[GGA-PBE] La4Y2O9 (C2/m), -0.8% biaxial strain in the (001) plane: ΔE vs. the undeformed cell = 0.625 meV atom⁻¹, direction-averaged in-plane stress σip (positive for tension) = -0.758 GPa
[SevenNet-0+D3(BJ) (machine-learned potential)] WS2, sheet, -2% biaxial strain in its plane: ΔE vs. the undeformed cell = 13.15 meV atom⁻¹, mean in-plane stress (σxx + σyy)/2 (negative in compression) = -3.774 N/m
[DFT-LDA] MgHgZnS3 (P3m1), -0.8% biaxial strain in the (0001) plane: ΔE vs. the undeformed cell = 1.077 meV atom⁻¹, direction-averaged in-plane stress σip (positive for tension) = -0.874 GPa
[GGA-PBEsol] SnPbSi2Ge4 (I-4), +2% biaxial strain in the (001) plane: ΔE vs. the undeformed cell = 5.719 meV atom⁻¹, direction-averaged in-plane stress σip (positive for tension) = 1.842 GPa